Computed values

With DFT (PBEsol), we obtain for the Σ21 (111) twist grain boundary in diamond-cubic Si (remark: from thin grains and few k-points, so it can be tenths of an eV off) an EHO − E_VBM(bulk) of 0.01 eV and a lowest unoccupied state energy referenced to the bulk conduction-band minimum of 0.20 eV.
With r2SCAN meta-GGA, we obtain for the (211) twin boundary in rutile SnO2 (remark: from thin grains and few k-points, so it can be tenths of an eV off) an EHO − E_VBM(bulk) of 0.57 eV and a lowest unoccupied state energy referenced to the bulk conduction-band minimum of -0.12 eV.
Calculations on the (-111) twin grain boundary of β-Ga2O3 with DFT (PBEsol) (remark: from thin grains and few k-points, so it can be tenths of an eV off) yield an EHO − E_VBM(bulk) of 0.14 eV and a lowest unoccupied state energy referenced to the bulk conduction-band minimum of -0.17 eV.
With DFT (PBEsol), we obtain for the Σ5 (210)[001] symmetric tilt grain boundary in rock-salt MgO (remark: from thin grains and few k-points, so it can be tenths of an eV off) an EHO − E_VBM(bulk) of 0.03 eV and a lowest unoccupied state energy referenced to the bulk conduction-band minimum of -1.02 eV.
With r2SCAN meta-GGA, we obtain for the [010](101) symmetrical tilt boundary in rutile-type TiO2 (remark: from thin grains and few k-points, so it can be tenths of an eV off; may depend on the cell's size; a lower structure may exist) an EHO − E_VBM(bulk) of -0.06 eV and a lowest unoccupied state energy referenced to the bulk conduction-band minimum of 0.07 eV.
With r2SCAN meta-GGA, we obtain for monoclinic HfO2 with a (-103) twin boundary (remark: from thin grains and few k-points, so it can be tenths of an eV off; the two grains' band edges are offset, which narrows the gap; a lower structure may exist; may depend on the cell's size) an EHO − E_VBM(bulk) of 0.17 eV and a lowest unoccupied state energy referenced to the bulk conduction-band minimum of -0.14 eV.
With DFT (PBEsol), we obtain for the Σ11 (332)[1-10] symmetric tilt grain boundary in diamond-cubic C (remark: from thin grains and few k-points, so it can be tenths of an eV off) an EHO − E_VBM(bulk) of -0.21 eV and a lowest unoccupied state energy referenced to the bulk conduction-band minimum of -0.16 eV.
With r2SCAN meta-GGA, we obtain for the Σ11 (332)[1-10] symmetric tilt grain boundary in diamond-cubic Ge (remark: from thin grains and few k-points, so it can be tenths of an eV off; may depend on the cell's size) an EHO − E_VBM(bulk) of -0.09 eV and a lowest unoccupied state energy referenced to the bulk conduction-band minimum of -0.20 eV.
Calculations on the Σ3 (10-10) twin boundary in corundum Al2O3 with r2SCAN meta-GGA (remark: from thin grains and few k-points, so it can be tenths of an eV off) yield an EHO − E_VBM(bulk) of 0.55 eV and a lowest unoccupied state energy referenced to the bulk conduction-band minimum of -0.01 eV.
Calculations on monoclinic ZrO2 with a (-101) twin boundary with DFT (PBEsol) (remark: from thin grains and few k-points, so it can be tenths of an eV off) yield an EHO − E_VBM(bulk) of 0.07 eV and a lowest unoccupied state energy referenced to the bulk conduction-band minimum of 0.01 eV.